Calculated properties

Pb4CdS4Se (space group R3m)
functional: DFT-HSE06
ρ$_{calc}$: 7.411 g/cm^3
average nearest-neighbor distance: 2.920 Å
lattice constant a: 4.175 Å
c-axis lattice parameter: 51.15 Å
mean bond length between the Cd site and its 6 nearest neighbours: 2.835 Å

PuPt3 (space group Pm-3m)
functional: r2SCAN-L
remark: doubtful: the cell isn't fully relaxed
calculated bandgap energy: 0.00 eV
experiment: band gap = 0 eV (AuCu3 type, metallic, no gap)

Cu$_{2}$Sn$_{3}$ZnO$_{6}$ (space group P4mm)
functional: r2SCAN+rVV10
ρ$_{calc}$: 6.205 g/cm^3
average nearest-neighbor distance: 2.022 Å
lattice constant a: 3.802 Å
c-axis lattice parameter: 11.93 Å
mean bond length between the Cu site and its 4 nearest neighbours: 1.932 Å

CoPdS$_{2}$ (space group P-6m2)
functional: DFT-r2SCAN
C$_{13}$: 69.22 GPa
C$_{33}$: 424.3 GPa
C$_{44}$: 28.09 GPa
Poisson's ratio (Hill): 0.333
longitudinal sound velocity v$_{l}$ (polycrystalline): 5.412 km s⁻¹
aggregate shear-wave velocity V$_{S}$: 2.711 km s⁻¹

Hf$_{4}$Ag$_{3}$AuCu$_{16}$ (space group P-43m)
functional: TM
DOS within ~0.4 eV of E$_{F}$: 0.441 states/eV per atom

Pd$_{2}$Pt$_{2}$Ni$_{7}$ (space group C2/m)
functional: DFT-r2SCAN
DOS within ~0.4 eV of E$_{F}$: 1.115 states/eV per atom
spin polarisation near the Fermi level: -72.79 %
largest local magnetic moment (spin contribution): 0.871 Bohr magnetons

LaBi (space group P4/mmm), in the LaSb lattice
functional: DFT-PBEsol
remark: doubtful
Fermi-surface average of v$_{F}$: 3.980 10⁵ m/s

Li$_{7}$Ni$_{2}$ (space group P-31m)
functional: BEEF-vdW
calculated bandgap energy: 0.00 eV

Cr$_{3}$Hf$_{2}$Ta$_{3}$C$_{8}$ (space group P2/m), [001] axis strained uniaxially by +3%
functional: DFT-PBEsol
largest local magnetic moment (spin contribution): 1.659 Bohr magnetons
uniaxial stress (tension positive): 12.80 GPa

Sr$_{2}$Fe$_{3}$O$_{5}$ (space group Immm)
functional: DFT-PBEsol
formation enthalpy: -1.77 eV per atom

HfWSi2C4 (space group P3m1), P3m1 order with 30% unlike pairs
functional: DFT-r2SCAN
mean atomic volume: 12.4 Å3/atom

PbB$_{2}$ZrO$_{6}$ (space group R-3)
functional: LAK
formation enthalpy: -2.82 eV per atom

ZrWTi2Si4 (space group Pmmm)
functional: r2SCAN+rVV10
DOS within ~0.2 eV of E$_{F}$: 0.579 states/eV per atom

S (space group P21/c), -1.2% uniaxial strain along [001]
functional: HSE06+D3
calculated E$_{g}$ (direct): 3.602 eV
ΔE vs. the undeformed cell: 0.139 meV/atom
uniaxial stress (tension positive): -0.079 GPa

C16H22Br6F2Sb2Sn (space group P-1)
functional: r2SCAN+D3(BJ)
formation enthalpy: -0.27 eV per atom

Y3P2Bi (space group P-3m1), at 4 GPa
functional: DFT-r2SCAN
calculated bandgap energy: 0.00 eV

Ti$_{2}$RuCoSb$_{2}$ (space group R3m)
functional: DFT-r2SCAN
calculated bandgap energy: 0.00 eV

Pb$_{2}$ScBiO$_{6}$ (space group R-3), under uniaxial strain of +1.5% in the [0001] direction, other dimensions fixed
functional: DFT-PBEsol
electron effective mass m*: 0.55 m₀

Ni$_{7}$Zn$_{3}$ (space group C2/m), ferromagnetic
functional: MS1
net spin moment: 0.28 Bohr magnetons per atom

CaAu$_{5}$ (space group P6/mmm)
functional: SCAN+rVV10
mean atomic volume: 19.9 Å3/atom

RbCl$_{3}$ (space group R-3m)
functional: DFT-r2SCAN
C$_{11}$: 11.12 GPa
C$_{12}$: 8.82 GPa
C$_{13}$: 8.58 GPa
C$_{33}$: 14.98 GPa
C$_{44}$: -0.50 GPa

RuI3 (space group P63/mcm)
functional: rMS-RPBEl
DOS within ~0.2 eV of E$_{F}$: 0.987 states/eV per atom

InGa$_{2}$Al$_{3}$Sb$_{6}$ (space group R3)
functional: DFT-PBEsol
remark: doubtful: the gap is so narrow that the bands may be inverted
m$_{h}$* (harmonic average over directions): 0.090 m₀

Au$_{2}$In$_{2}$SnSb (space group R3m)
functional: optB86b-vdW
mean atomic volume: 25.1 Å3/atom

Ca$_{2}$TeF$_{2}$ (space group P-3m1), ε$_{biax}$ = -1% in the (11-20) plane
functional: r2SCAN+SOC
remark: doubtful
m$_{h}$* (harmonic average over directions): 0.590 m₀

Ti$_{3}$Mn$_{2}$Pd (space group P4/mmm), in the Hf$_{3}$Mn$_{2}$Pd lattice
functional: DFT-r2SCAN
calculated bandgap energy: 0.00 eV

BeCd$_{2}$SeTe$_{2}$ (space group Imm2), in the BeZn$_{2}$SeTe$_{2}$ lattice
functional: DFT-HSE06
calculated E$_{g}$ (direct): 2.107 eV

ordered Zr$_{1.5}$Ti$_{1.5}$CN$_{2}$ (space group Pmm2), [010] axis strained uniaxially by -1.2%
functional: DFT-r2SCAN
lattice constant a: 3.160 Å
b-axis lattice constant: 4.424 Å
c-axis lattice parameter: 9.500 Å
ρ$_{calc}$: 6.218 g/cm^3
average nearest-neighbor distance: 2.175 Å
shortest N nearest-neighbour distance: 2.145 Å

COSe (space group R3m), ε$_{biax}$ = +1.5% in the (10-10) plane
functional: HSE06+D3
calculated bandgap energy: 5.34 eV

Li$_{4}$CdN$_{2}$ (space group C2/m), ε$_{biax}$ = +1.2% in the (0001) plane
functional: DFT-PBEsol
mean atomic volume: 11.1 Å3/atom

Cu$_{2}$ZnTiSe$_{4}$ (space group I-42m)
functional: DFT-PBEsol
formation enthalpy: -0.55 eV per atom

TiSiO$_{4}$ (space group Cmmm)
functional: MACE-MPA-0 (machine-learned potential)
G$_{H}$: 153.7 GPa
Young's modulus (Voigt–Reuss–Hill average): 382.3 GPa
Poisson's ratio (Hill): 0.244
longitudinal sound velocity v$_{l}$ (polycrystalline): 10.41 km s⁻¹
aggregate shear-wave velocity V$_{S}$: 6.061 km s⁻¹
Θ$_{D}$ (elastic): 953.4 K